DFT results

Calculations on Ru on Ti's site in rhombohedral BaTiO3 [R3m] with HSE06 yield an emission width at 300 K (electron capture at charge +1) of 0.63 eV. With r²SCAN, we obtain for dilute Ca_{Hf} in rocksalt HfN [Fm-3m] a heat of solution at saturation of 0.18 eV and a change of volume of 3.4 Å³ per solute atom. With r2SCAN with HSE06 band edges, we obtain for N_{O} in SrMgP3O2N5 [P2_1/c] (4e site (0.21, 0.09, 0.13)) a unpaired electrons (charge 0) of 1 and a unpaired electrons (charge -1) of 0.00. With HSE06, we obtain for the F_{O}-N_{i} associate in monoclinic HfO2 (remark: F_O–N_i can rearrange into a lower defect; N_i can rearrange into a lower defect) a binding energy (positive if they attract) (Fermi level at the host's own trapped hole's level) of -0.37 eV, a binding energy (positive if they attract) (Fermi level at mid-gap) of 0.58 eV and a binding energy (positive if they attract) (between neutral defects) of 3.53 eV. Calculations on the CsSbSe2 (010) surface [P2_1/c] (outermost layer a half-occupied layer of Se, subsurface Sb, Se, Cs, Cs, Se, Sb, 2 Se and Sb, from the bulk band edges) with r2SCAN+rVV10 yield an electron affinity of 4.1 eV. With r²SCAN, we obtain for a neutral Rh vacancy in Heusler Rh2MnGe [Fm-3m] (Rh-rich) a defect formation energy of 0.8 eV. Calculations on S vacancy in Ag2BeSnS4 [I-4] with r2SCAN with HSE06 band edges yield a transition level above valence band (+2/0) of 0.38 eV and a transition level below conduction band (+2/0) of 1.70 eV. With HSE06, we obtain for N_{O} in alpha-Zn2V2O7 (8f (0.22, 0.27, 0.36)) a transition level above valence band (+1/0) of 0.84 eV, a transition level below conduction band (+1/0) of 3.19 eV, a transition level above valence band (0/-1) of 1.87 eV and a transition level below conduction band (0/-1) of 2.16 eV. Calculations on GaRhCl6 [C2] with r2SCAN+rVV10 yield a nearest neighbours (Rh–Cl) of 2.34 Å and a nearest neighbours (Ga–Cl) of 2.37 Å. Calculations on the (001) surface of Cu2MgO3 [Pmmn] (ending in Mg over O and 2 Cu) with r²SCAN yield an empty surface states below conduction bottom of 0.42 eV and a tensile surface stress averaged over directions of 0.9 N/m. Calculations on the MnFeSi2 (100) surface [P2_1] (outermost layer FeSi, subsurface Si) with r²SCAN yield a work function of 4.5 eV. With r²SCAN, we obtain for the ZnGa4As4S (11-20) surface [R3m] (outermost layer ZnGa4As4S, subsurface ZnGa4As4S, from the bulk band edges) an electron affinity of 4.0 eV. Calculations on the (100) surface of CdBeS2 [Pmc21] (ending in BeS over CdS, from the bulk band edges) with r²SCAN yield an electron affinity of 3.7 eV. Calculations on Dy_{Cd} in CdZn4O5 [I-4m2] (under the most favorable growth conditions for the defect) with r2SCAN with HSE06 band edges yield a formation energy with Fermi level at valence band top (charge +1) of -1.31 eV and a formation energy with Fermi level at valence band top (charge 0) of 0.55 eV. With HSE06, we obtain for Va_{O} in SrBe3O4 [P-62c] (2d (2/3, 1/3, z) with z = 0.25) (remark: further charges may be stable) a transition level above valence band (+2/+1) of 3.34 eV, a transition level below conduction band (+2/+1) of 2.39 eV, a transition level above valence band (+1/0) of 4.08 eV and a transition level below conduction band (+1/0) of 1.65 eV. With HSE06, we obtain for PbPuBr6 [C2/m] a computed layer band gap of 1.38 eV. With r2SCAN with HSE06 band edges, we obtain for Sn vacancy in SrSnS3 [Pnma] (in the growth that favours it most) a formation energy with Fermi level at valence band top (charge +4) of 0.77 eV, a formation energy with Fermi level at valence band top (charge +3) of 0.03 eV, a formation energy with Fermi level at valence band top (charge +2) of 0.18 eV, a formation energy with Fermi level at valence band top (charge 0) of 1.86 eV, a formation energy with Fermi level at valence band top (charge -1) of 3.32 eV and a formation energy with Fermi level at valence band top (charge -2) of 4.47 eV. Calculations on N_{O} in CdZn3O4 [Pmn2_1] (Wyck. 2a, frac. coords. 0 0.16 0.58, most defect-favoring growth limit) with r2SCAN with HSE06 band edges yield a formation energy with Fermi level at valence band top (charge +1) of 3.11 eV, a formation energy with Fermi level at valence band top (charge 0) of 3.01 eV and a formation energy with Fermi level at valence band top (charge -1) of 4.46 eV. Calculations on the Ruddlesden–Popper Ba3Hf2S7 (100) surface [I4/mmm] (outermost layer Ba3Hf2S7, subsurface Ba3Hf2S7, from the bulk band edges) with HSE06 yield an ionization energy of 5.3 eV. Calculations on CrTa2S6 [C2/m] with r2SCAN+rVV10 yield a volume of 20 Å³/atom. Calculations on the K3HSe2O8 (100) surface [C2/c] (outermost layer K, subsurface 2 O, from the bulk band edges) with r²SCAN yield an ionization energy of 6.0 eV. With r²SCAN, we obtain for the CaYRh2Ga (101) surface [Imm2] (outermost layer a half-occupied layer of Ga, subsurface Ca) a work function of 3.0 eV. With r2SCAN with HSE06 band edges, we obtain for La_{Sr} in SrBi6O4(PO4)4 [P-1] a unpaired electrons (charge +1) of 0.00, a unpaired electrons (charge 0) of 1 and a unpaired electrons (charge -1) of 0.00. With r²SCAN, we obtain for the monoclinic SrIrO3 (001) surface (outermost layer a half-occupied layer of Ir, subsurface O) an outer atoms move out from slab middle (Ir) of -0.77 Å.